Computed values

At the r²SCAN level, HfNi2Sb (P63/mmc) shows a N(E) within ~0.2 eV of E_F of 0.657 states/eV per atom. At the GGA-PBE level, the rocksalt titanium(III) nitride(001) surface (8.5 Å thick) shows a N(E) within ~0.2 eV of E_F of 0.532 states/eV per atom. According to GGA-PBE, the Hf2Ti2NbN5(010) surface (Imm2) (8.8 Å thick) (remark: doubtful) has a N(E) within ~0.2 eV of E_F of 0.366 states/eV per atom. According to PBE+D4, h-gallium monotelluride has a N(E) within ~0.2 eV of E_F of 0.016 states/eV per atom. According to GGA-PBEsol, TiMoN (I-4m2) has a N(E) within ~0.2 eV of E_F of 0.547 states/eV per atom. At the LDA level, the WMo2(001) surface (Cmcm) (6.7 Å thick) (remark: doubtful) shows a N(E) within ~0.2 eV of E_F of 0.895 states/eV per atom. At the LDA level, the (100) surface plane of khatyrkite (Al2Cu) (8.9 Å thick) shows a N(E) within ~0.2 eV of E_F of 0.409 states/eV per atom. At the GGA-PBE level, La2GaAl2As (Imm2) shows a N(E) within ~0.2 eV of E_F of 0.208 states/eV per atom. According to revPBE, the lithium iron arsenide(100) surface (P4/nmm) (5.7 Å thick) has a N(E) within ~0.2 eV of E_F of 0.849 states/eV per atom, a spin polarisation in the vicinity of the Fermi level of -29.94 % and a maximum spin magnetic moment on a single atom of 2.091 μ_B. At the r²SCAN level, the Pt2Sn3(0001) surface (P63/mmc) (13.0 Å thick) shows a N(E) within ~0.2 eV of E_F of 0.416 states/eV per atom. At the rVV10 level, the (110) surface of Hf2RuNi (Fm-3m) (4.5 Å film) shows a N(E) within ~0.2 eV of E_F of 0.798 states/eV per atom. At the LDA level, the ordered W0.5Mo0.5N(10-10) surface (P-3m1) (9.8 Å thick) shows a N(E) within ~0.2 eV of E_F of 0.456 states/eV per atom. At the GGA-PBE level, the PtSeTe(11-20) surface (P3m1) (9.8 Å thick) shows a N(E) within ~0.2 eV of E_F of 0.398 states/eV per atom. At the GGA-PBEsol level, the TaNbCS(010) surface (Imm2) (9.5 Å thick) shows a N(E) within ~0.2 eV of E_F of 0.531 states/eV per atom. According to GGA-PBEsol, a thin (111)-oriented layer of ThTl3 (thickness ~11 Å, La replacing the outermost Th atoms) (remark: doubtful) has a N(E) within ~0.2 eV of E_F of 0.634 states/eV per atom. At the GGA-PBE level, the Ni3Sn4(001) surface (C2/m) (15.3 Å thick) shows a N(E) within ~0.2 eV of E_F of 0.593 states/eV per atom. At the r²SCAN level, the FeB-type YNi(010) surface (8.1 Å thick) shows a N(E) within ~0.2 eV of E_F of 0.693 states/eV per atom. At the r²SCAN level, the Ru5Rh2(100) surface (C2/m) (13.2 Å thick) shows a N(E) within ~0.2 eV of E_F of 1.159 states/eV per atom. According to GGA-PBEsol, the MgZrRuGa(110) surface (F-43m) (9.1 Å thick) has a N(E) within ~0.2 eV of E_F of 0.678 states/eV per atom. According to GGA-PBE, the (110) surface of Pt (Fm-3m) (5.6 Å film) has a N(E) within ~0.2 eV of E_F of 1.978 states/eV per atom. According to PBE+D3(BJ), ZrSeTe (P3m1) has a N(E) within ~0.2 eV of E_F of 0.259 states/eV per atom and a mean carrier speed at the Fermi energy of 4.210 10⁵ m/s. According to GGA-PBEsol, the ThPd2H2(11-20) surface (P6/mmm) (6.9 Å thick) has a N(E) within ~0.2 eV of E_F of 0.612 states/eV per atom. According to GGA-PBE, the iridium(IV) oxide(001) surface (P42/mnm) (8.0 Å thick) has a N(E) within ~0.2 eV of E_F of 0.883 states/eV per atom. At the r²SCAN level, AgPAsI (Pmm2) shows a N(E) within ~0.2 eV of E_F of 0.350 states/eV per atom and a mean carrier speed at the Fermi energy of 7.400 10⁵ m/s.